Simulation summary

At the ωB97M-V/SMD//B3LYP-D4 level, the aqueous oxidation of the Ge-H bond of Ge(SiH3)2(OH)-H (a cluster model of SiGe) by HO2⁻ (3 further explicit waters, etchant at 1 mol/L, one-step oxidation) (remark: this method missed its lab check) shows a ΔG of the reactant complex vs. separated reactants (25 °C) of 22.1 kJ mol⁻¹ and a Gibbs free energy change from the separated reactants to the product complex at 25 °C of -356.3 kJ mol⁻¹.
According to r²SCAN-D4/SMD//B3LYP-D4, aqueous HO<sub>2</sub>⁻ etching of the Ti-N bond in TiF<sub>3</sub>-NH<sub>2</sub>, the O-O bond of the etchant unbroken (cluster model of oxidised TiN_x surfaces) (explicit solvation by 3 further H2O, 1 mol dm⁻³ etchant, mechanism in which the metal first coordinates the new ligand) (remark: this method missed its lab check; includes the metal's uptake of water; the metal may hold too few waters) has a ΔG of the reactant complex vs. separated reactants (25 °C) of -146.2 kJ mol⁻¹, a Gibbs energy of activation Δ‡G for TS1 measured from the isolated reactants (formation of the Ti-O bond, 25 °C) of -116.8 kJ mol⁻¹, a ΔG(separated reactants → intermediate) at 25 °C, with the bond still intact and a new ligand other than water on the metal of -140.2 kJ mol⁻¹, a G(TS2) − G(separated reactants) for the Ti–N bond-breaking step at 25 °C of -115.0 kJ mol⁻¹ and a Gibbs free energy change from the separated reactants to the product complex at 25 °C of -185.0 kJ mol⁻¹.
At the LC-ωPBE-D3(BJ)/SMD//B3LYP-D4 level, the F⁻-induced scission of the Hf–O bond of Hf(OH)<sub>3</sub>-OSi(OH)<sub>3</sub> (a model cluster for Hf silicate) in water (explicit solvation by 3 further H2O, 1 mol dm⁻³ etchant, mechanism in which the metal first coordinates the new ligand) (remark: this method missed its lab check; includes the metal's uptake of water; the metal may hold too few waters; forms with a further bridge, which can be much lower, were left out) shows a ΔG of the reactant complex vs. separated reactants (25 °C) of -46.2 kJ mol⁻¹ and a Gibbs energy of activation Δ‡G for TS1 measured from the isolated reactants (formation of the Hf-F bond, 25 °C) of -4.6 kJ mol⁻¹.
According to ωB97M-V/SMD//B3LYP-D4, the aqueous cleavage of the Si-N bond of Si(NHSiH3)(NH2)2-NHSiH3 (a cluster model of silicon nitride) by HF2⁻ with NH4⁺ (3 further explicit waters, etchant at 1 mol/L, its parts already together, associative path) (remark: this method missed its lab check) has a ΔG of the reactant complex vs. separated reactants (25 °C) of 16.4 kJ mol⁻¹, a Gibbs energy of activation Δ‡G for TS1 measured from the isolated reactants (formation of the Si-F bond, 25 °C) of 17.1 kJ mol⁻¹, a free-energy difference at 25 °C (first intermediate, an adduct, minus separated reactants) of -44.6 kJ mol⁻¹, a ΔG of TS2 vs. separated reactants (H transfer, 25 °C) of -24.6 kJ mol⁻¹, a free energy of intermediate 2 (an adduct) with respect to the isolated reactants at 25 °C of -29.3 kJ mol⁻¹ and a Gibbs free energy of TS3 (Si-F bond formation) relative to the separated reactants at 25 °C of -3.8 kJ mol⁻¹.
At the LC-ωPBE-D3(BJ)/SMD//B3LYP-D4 level, the cleavage of the Ga–O bond of the gallium silicate cluster model Ga(OH)<sub>2</sub>(H<sub>2</sub>O)-OSi(OH)<sub>3</sub> by HF<sub>2</sub>⁻ in water (explicit solvation by 3 further H2O, 1 mol dm⁻³ etchant, mechanism in which the metal first coordinates the new ligand) (remark: this method missed its lab check; includes the metal's uptake of water; the metal may hold too few waters; forms with a further bridge, which can be much lower, were left out) shows a ΔG of the reactant complex vs. separated reactants (25 °C) of -14.3 kJ mol⁻¹ and a relative Gibbs energy of the third transition state (hydrogen transfer, 25 °C, separated reactants = 0) of -7.7 kJ mol⁻¹.
According to ωB97M-V/SMD//B3LYP-D4, the aqueous cleavage of the Si-H bond of Si(GeH3)3-H (a cluster model of SiGe) by NH2O⁻ (3 further explicit waters, etchant at 1 mol/L, associative path) (remark: this method missed its lab check) has a ΔG of the reactant complex vs. separated reactants (25 °C) of 27.3 kJ mol⁻¹, a ΔG(separated reactants → intermediate adduct) at 25 °C of 3.4 kJ mol⁻¹, a Gibbs free energy of TS2 (Si–H bond cleavage with H transfer) relative to the separated reactants at 25 °C of 75.8 kJ mol⁻¹ and a Gibbs free energy change from the separated reactants to the product complex at 25 °C of -43.7 kJ mol⁻¹.
At the ωB97M-V/C-PCM//B3LYP-D4 level, Ga–N bond cleavage in GaCl<sub>2</sub>(H<sub>2</sub>O)-NHGa(OH)<sub>2</sub>(H<sub>2</sub>O) (a cluster model of GaN) by HCl in aqueous solution (3 additional explicit water molecules, 1 M preassociated etchant, incoming ligand binds to the metal first) (remark: this method missed its lab check; includes the metal's uptake of water; the metal may hold too few waters; forms with a further bridge, which can be much lower, were left out) shows a ΔG of the reactant complex vs. separated reactants (25 °C) of -22.7 kJ mol⁻¹, a Gibbs energy of activation Δ‡G for TS1 measured from the isolated reactants (formation of the Ga-Cl bond, 25 °C) of -11.2 kJ mol⁻¹, a ΔG(separated reactants → intermediate) at 25 °C, with the bond still intact and a new ligand other than water on the metal of -42.5 kJ mol⁻¹, a G(TS2) − G(separated reactants) for the Ga–N bond-breaking step at 25 °C of 18.5 kJ mol⁻¹ and a Gibbs free energy change from the separated reactants to the product complex at 25 °C of -64.4 kJ mol⁻¹.
At the ωB97M-V/C-PCM//B3LYP-D4 level, Si–Si bond scission in SiH<sub>3</sub>-SiH<sub>3</sub> (Si cluster model) by aqueous OH⁻ (etchant 1 mol dm⁻³, 1 additional explicit solvent water, associative mechanism) (remark: this method missed its lab check; with so few waters the separated reactants lie too high, so the etchant seems too reactive) shows a ΔG of the reactant complex vs. separated reactants (25 °C) of 30.5 kJ mol⁻¹, a Gibbs energy of activation Δ‡G for TS1 measured from the isolated reactants (formation of the Si-O bond, 25 °C) of 25.6 kJ mol⁻¹, a free-energy difference at 25 °C (first intermediate, an adduct, minus separated reactants) of -8.7 kJ mol⁻¹, a G<sub>rel</sub> of the second TS (Si–Si bond rupture, 25 °C, zero at the isolated reactants) of -2.0 kJ mol⁻¹, a free energy of intermediate 2, with the bond cleaved and a new group on the centre, relative to the isolated reactants at 25 °C of -30.8 kJ mol⁻¹ and a relative Gibbs energy of the third transition state (hydrogen transfer, 25 °C, separated reactants = 0) of -25.0 kJ mol⁻¹.
According to PBE0-D3(BJ)/SMD//B3LYP-D4, the wet-chemical oxidation of the Si-Ge bond in SiGe (Si(GeH<sub>3</sub>)<sub>3</sub>-GeH<sub>3</sub> cluster) by F⁻-containing aqueous H<sub>2</sub>O<sub>2</sub> (+3 explicit H2O, [preassociated etchant] = 1 M, stepwise oxidation) (remark: this method missed its lab check) has a ΔG of the reactant complex vs. separated reactants (25 °C) of 22.1 kJ mol⁻¹, a free energy of activation from the separated reactants to the first transition state at 25 °C (Si–O bond formation with 2 hydrogen transfers) of 88.3 kJ mol⁻¹, a ΔG(separated reactants → intermediate adduct) at 25 °C of 80.6 kJ mol⁻¹, a relative free energy ΔG of transition state 2 (H transfer accompanying Ge–O formation and rupture of Si–Ge and O–O) at 25 °C with the separated reactants taken as zero of 107.6 kJ mol⁻¹ and a Gibbs free energy change from the separated reactants to the product complex at 25 °C of -364.7 kJ mol⁻¹.
At the LC-ωPBE-D3(BJ)/SMD//B3LYP-D4 level, the cleavage of the Si–H bond in SiH(OH)<sub>2</sub>-H by aqueous HF (3 additional explicit H₂O, etchant at 1 mol L⁻¹, associative reaction path) (remark: this method missed its lab check) shows a ΔG of the reactant complex vs. separated reactants (25 °C) of 19.4 kJ mol⁻¹, a free energy of activation from the separated reactants to the first transition state at 25 °C (Si–F bond formation with 2 hydrogen transfers) of 51.4 kJ mol⁻¹, a ΔG(separated reactants → intermediate adduct) at 25 °C of 44.6 kJ mol⁻¹, a Gibbs free energy of TS2 (Si–H bond cleavage with H transfer) relative to the separated reactants at 25 °C of 70.3 kJ mol⁻¹ and a Gibbs free energy change from the separated reactants to the product complex at 25 °C of -87.6 kJ mol⁻¹.
According to ωB97M-V/C-PCM//B3LYP-D4, the aqueous Si(OH)<sub>2</sub>F-OSiH<sub>3</sub> + H<sub>3</sub>PO<sub>4</sub> + H<sub>3</sub>O⁺ reaction (Si–O cleavage, SiO<sub>2</sub> cluster model) (associative reaction path, 1 M etchant as a preformed complex, 3 added explicit waters) (remark: this method missed its lab check) has a ΔG of the reactant complex vs. separated reactants (25 °C) of 21.9 kJ mol⁻¹, a Gibbs energy of activation Δ‡G for TS1 measured from the isolated reactants (formation of the Si-O bond, 25 °C) of 61.4 kJ mol⁻¹, a free-energy difference at 25 °C (first intermediate, an adduct, minus separated reactants) of 38.9 kJ mol⁻¹, a free energy of intermediate 2 (an adduct) with respect to the isolated reactants at 25 °C of 79.5 kJ mol⁻¹ and a Gibbs free energy change from the separated reactants to the product complex at 25 °C of 48.3 kJ mol⁻¹.
According to LC-ωPBE-D3(BJ)/SMD//B3LYP-D4, H2O, assisted by NH<sub>3</sub>, cleaving the Si-Si bond of SiH(OH)-Si in water on an edge of a ten-atom silicon cluster capped with H modelling a (100) surface (direct mechanism with no adduct intermediate, 3 additional explicit waters, etchant concentration 1 mol/L) (remark: this method missed its lab check) has a ΔG of the reactant complex vs. separated reactants (25 °C) of 15.1 kJ mol⁻¹, a free energy of the first transition state (Si–O bond formation, Si–Si bond breaking and hydrogen transfer) with respect to the isolated reactants at 25 °C of 50.5 kJ mol⁻¹, a Gibbs free energy of the intermediate (bond cleaved, new group on the central atom) relative to the separated reactants at 25 °C of 35.6 kJ mol⁻¹, a ΔG of TS2 vs. separated reactants (H transfer, 25 °C) of 47.6 kJ mol⁻¹ and a Gibbs free energy change from the separated reactants to the product complex at 25 °C of -49.6 kJ mol⁻¹.
At the r²SCAN-D4/SMD//B3LYP-D4 level, Hf-N cleavage by F⁻(aq) in Hf(OH)<sub>3</sub>-NH<sub>2</sub> (oxidized Hf nitride surface, cluster model) (explicit solvation by 3 further H2O, 1 mol dm⁻³ etchant, mechanism in which the metal first coordinates the new ligand) (remark: this method missed its lab check; includes the metal's uptake of water; the metal may hold too few waters) shows a ΔG of the reactant complex vs. separated reactants (25 °C) of -101.7 kJ mol⁻¹, a Gibbs energy of activation Δ‡G for TS1 measured from the isolated reactants (formation of the Hf-F bond, 25 °C) of -73.3 kJ mol⁻¹, a ΔG(separated reactants → intermediate) at 25 °C, with the bond still intact and a new ligand other than water on the metal of -134.9 kJ mol⁻¹, a G(TS2) − G(separated reactants) for the Hf–N bond-breaking step at 25 °C of -94.1 kJ mol⁻¹ and a Gibbs free energy change from the separated reactants to the product complex at 25 °C of -123.0 kJ mol⁻¹.
According to ωB97M-V/SMD//B3LYP-D4, the aqueous cleavage of the Si-N bond of Si(NHSiH3)2(NH2)-NH2 (a cluster model of silicon nitride) by H3PO4 with H3O⁺ (3 further explicit waters, etchant at 1 mol/L, its parts already together, associative path) (remark: this method missed its lab check) has a ΔG of the reactant complex vs. separated reactants (25 °C) of -15.7 kJ mol⁻¹, a Gibbs energy of activation Δ‡G for TS1 measured from the isolated reactants (formation of the Si-O bond, 25 °C) of -14.4 kJ mol⁻¹, a ΔG(separated reactants → intermediate adduct) at 25 °C of -85.3 kJ mol⁻¹, a G(TS2) − G(separated reactants) for the Si–N bond-breaking step at 25 °C of -60.6 kJ mol⁻¹ and a Gibbs free energy change from the separated reactants to the product complex at 25 °C of -111.6 kJ mol⁻¹.
According to LC-ωPBE-D3(BJ)/SMD//B3LYP-D4, the Si(OH)<sub>2</sub>F-NHSiH<sub>3</sub> + 2 HF reaction in water (Si–N cleavage, silicon nitride cluster model) (associative reaction path, 1 M etchant as a preformed complex, 3 added explicit waters) (remark: this method missed its lab check) has a ΔG of the reactant complex vs. separated reactants (25 °C) of 20.6 kJ mol⁻¹, a Gibbs energy of activation Δ‡G for TS1 measured from the isolated reactants (formation of the Si-F bond, 25 °C) of 45.1 kJ mol⁻¹, a ΔG(separated reactants → intermediate adduct) at 25 °C of -10.5 kJ mol⁻¹, a G(TS2) − G(separated reactants) for the Si–N bond-breaking step at 25 °C of 2.8 kJ mol⁻¹ and a Gibbs free energy change from the separated reactants to the product complex at 25 °C of -55.2 kJ mol⁻¹.
According to ωB97M-V/C-PCM//B3LYP-D4, the AlCl₂(H₂O)-PH₂ + Br₂ reaction in water (Al–P bond oxidation, cluster model of AlP) (3 further explicit waters, etchant at 1 mol/L, multistep oxidation) (remark: this method missed its lab check; includes the metal's uptake of water; the metal may hold too few waters) has a ΔG of the reactant complex vs. separated reactants (25 °C) of -10.4 kJ mol⁻¹, a Gibbs energy of the intermediate relative to the separated reactants (with the bond whole and no new group other than water on the metal after the oxidant has split, 25 °C) of -262.7 kJ/mol, a G(TS2) − G(separated reactants) for the Al–P bond-breaking step at 25 °C of -257.6 kJ mol⁻¹ and a Gibbs free energy change from the separated reactants to the product complex at 25 °C of -285.0 kJ mol⁻¹.
At the ωB97M-V/C-PCM//B3LYP-D4 level, Si–N hydrolysis at Si(NH<sub>2</sub>)<sub>2</sub>-NH in cyclic Si(NH<sub>2</sub>)<sub>2</sub>NH(SiH<sub>2</sub>NH) (silicon nitride cluster model, aq, H<sub>3</sub>PO<sub>4</sub>-assisted) (3 additional explicit H₂O, etchant at 1 mol L⁻¹, associative reaction path) (remark: this method missed its lab check) shows a ΔG of the reactant complex vs. separated reactants (25 °C) of 5.8 kJ mol⁻¹, a Gibbs energy of activation Δ‡G for TS1 measured from the isolated reactants (formation of the Si-O bond, 25 °C) of 17.4 kJ mol⁻¹, a free-energy difference at 25 °C (first intermediate, an adduct, minus separated reactants) of 18.2 kJ mol⁻¹, a free energy of intermediate 2 (an adduct) with respect to the isolated reactants at 25 °C of -17.1 kJ mol⁻¹ and a relative Gibbs energy of the third transition state (hydrogen transfer, 25 °C, separated reactants = 0) of -13.1 kJ mol⁻¹.
According to LC-ωPBE-D3(BJ)/SMD//B3LYP-D4, Sn-O bond breaking in Sn(CH<sub>3</sub>)(OH)<sub>2</sub>-OSn(OH)<sub>2</sub>CH<sub>3</sub> by aqueous HF<sub>2</sub>⁻, as a cluster model of a tin-oxo resist (explicit solvation by 3 further H2O, 1 mol dm⁻³ etchant, mechanism in which the metal first coordinates the new ligand) (remark: this method missed its lab check; includes the metal's uptake of water; the metal may hold too few waters; forms with a further bridge, which can be much lower, were left out) has a ΔG of the reactant complex vs. separated reactants (25 °C) of 2.0 kJ mol⁻¹, a free-energy difference at 25 °C (first intermediate, with the bond intact and a non-water entering group attached to the metal, minus separated reactants) of -38.5 kJ mol⁻¹, a ΔG‡(TS2) with respect to the separated reactants for Sn–F bond formation at 25 °C of -14.9 kJ mol⁻¹, a G<sub>rel</sub> of intermediate 2 after coordination of a new non-water ligand to the metal and before bond cleavage (25 °C, reference: separated reactants) of -56.4 kJ mol⁻¹, a TS3 free energy vs. free reactants (Sn-O bond rupture, 25 °C) of -28.7 kJ mol⁻¹ and a Gibbs free energy change from the separated reactants to the product complex at 25 °C of -40.9 kJ mol⁻¹.
According to DLPNO-CCSD(T)/CBS//B3LYP-D4 plus ωB97M-V/SMD solvation, the O-O-bond-conserving cleavage of the Si-N bond of Si(OH)F<sub>2</sub>-NHSiH<sub>3</sub> by anionic HO<sub>2</sub>⁻ in water (cluster model of silicon nitride) (3 additional explicit H₂O, etchant at 1 mol L⁻¹, associative reaction path) (remark: this method missed its lab check) has a ΔG of the reactant complex vs. separated reactants (25 °C) of -27.9 kJ mol⁻¹, a Gibbs energy of activation Δ‡G for TS1 measured from the isolated reactants (formation of the Si-O bond, 25 °C) of 17.0 kJ mol⁻¹, a free-energy difference at 25 °C (first intermediate, an adduct, minus separated reactants) of -28.5 kJ mol⁻¹, a free energy of intermediate 2 (an adduct) with respect to the isolated reactants at 25 °C of 5.1 kJ mol⁻¹, a relative Gibbs energy of the third transition state (hydrogen transfer, 25 °C, separated reactants = 0) of 20.5 kJ mol⁻¹ and a Gibbs free energy of the third intermediate (adduct) relative to the separated reactants at 25 °C of 15.9 kJ mol⁻¹.
According to LC-ωPBE-D3(BJ)/SMD//B3LYP-D4, Ga–As bond cleavage in Ga(OH)<sub>2</sub>(H<sub>2</sub>O)-AsH<sub>2</sub> (a cluster model of GaAs) by HF in aqueous solution (explicit solvation by 4 further H2O, 1 mol dm⁻³ etchant, mechanism in which the metal first coordinates the new ligand) (remark: this method missed its lab check; includes the metal's uptake of water; the metal may hold too few waters) has a ΔG of the reactant complex vs. separated reactants (25 °C) of -5.4 kJ mol⁻¹, a Gibbs energy of activation Δ‡G for TS1 measured from the isolated reactants (formation of the Ga-F bond, 25 °C) of 27.2 kJ mol⁻¹, a free-energy difference at 25 °C (first intermediate, with the bond intact and a non-water entering group attached to the metal, minus separated reactants) of -28.2 kJ mol⁻¹, a ΔG of TS2 vs. separated reactants (H transfer, 25 °C) of 35.9 kJ mol⁻¹, a G<sub>rel</sub> of intermediate 2 after coordination of a new non-water ligand to the metal and before bond cleavage (25 °C, reference: separated reactants) of -1.0 kJ mol⁻¹ and a Gibbs free energy change from the separated reactants to the product complex at 25 °C of -16.2 kJ mol⁻¹.
According to r²SCAN-D4/SMD//B3LYP-D4, the aqueous Al(OH)F(H<sub>2</sub>O)-NHAl(OH)<sub>2</sub>(H<sub>2</sub>O) + HF + H<sub>3</sub>O⁺ reaction (Al–N cleavage, AlN cluster model) (3 additional explicit water molecules, 1 M preassociated etchant, incoming ligand binds to the metal first) (remark: this method missed its lab check; includes the metal's uptake of water; the metal may hold too few waters; forms with a further bridge, which can be much lower, were left out) has a ΔG of the reactant complex vs. separated reactants (25 °C) of -63.6 kJ mol⁻¹, a Gibbs energy of activation Δ‡G for TS1 measured from the isolated reactants (formation of the Al-F bond, 25 °C) of -54.8 kJ mol⁻¹, a ΔG(separated reactants → intermediate) at 25 °C, with the bond still intact and a new ligand other than water on the metal of -84.8 kJ mol⁻¹, a G(TS2) − G(separated reactants) for the Al–N bond-breaking step at 25 °C of -31.4 kJ mol⁻¹ and a Gibbs free energy change from the separated reactants to the product complex at 25 °C of -152.6 kJ mol⁻¹.
According to LC-ωPBE-D3(BJ)/SMD//B3LYP-D4, H<sub>3</sub>O⁺-assisted acid hydrolysis of the Ge-Ge σ bond in Ge(GeH<sub>3</sub>)<sub>3</sub>-GeH<sub>3</sub> in water (cluster model of germanium) (direct mechanism with no adduct intermediate, 3 additional explicit waters, etchant concentration 1 mol/L) (remark: this method missed its lab check) has a ΔG of the reactant complex vs. separated reactants (25 °C) of 30.1 kJ mol⁻¹, a Gibbs free energy of the transition state (Ge–O formation, Ge–Ge cleavage and 2 H transfers) relative to the separated reactants at 25 °C of 195.8 kJ mol⁻¹ and a Gibbs free energy change from the separated reactants to the product complex at 25 °C of 59.5 kJ mol⁻¹.
According to ωB97M-V/SMD//B3LYP-D4, Ge–O scission in SiGe oxide by F⁻(aq) (cluster model: Ge(OH)<sub>3</sub>-OSiH<sub>3</sub>) (4 additional explicit H₂O, etchant at 1 mol L⁻¹, associative reaction path) (remark: this method missed its lab check) has a ΔG of the reactant complex vs. separated reactants (25 °C) of 9.2 kJ mol⁻¹, a Gibbs energy of activation Δ‡G for TS1 measured from the isolated reactants (formation of the Ge-F bond, 25 °C) of 22.2 kJ mol⁻¹, a ΔG(separated reactants → intermediate adduct) at 25 °C of -4.4 kJ mol⁻¹, a G(TS2) − G(separated reactants) for the Ge–O bond-breaking step at 25 °C of 53.9 kJ mol⁻¹ and a Gibbs free energy change from the separated reactants to the product complex at 25 °C of 6.9 kJ mol⁻¹.
According to ωB97M-V/C-PCM//B3LYP-D4, W–O bond cleavage in WO<sub>2</sub>(OH)-OWO<sub>2</sub>OH (a cluster model of WO<sub>3</sub>) by OH⁻ in aqueous solution (etchant 1 mol dm⁻³, 1 additional explicit solvent water, hydrolytic cleavage) (remark: this method missed its lab check; includes the metal's uptake of water; the metal may hold too few waters; with so few waters the separated reactants lie too high, so the etchant seems too reactive; forms with a further bridge, which can be much lower, were left out) has a ΔG of the reactant complex vs. separated reactants (25 °C) of -180.7 kJ mol⁻¹.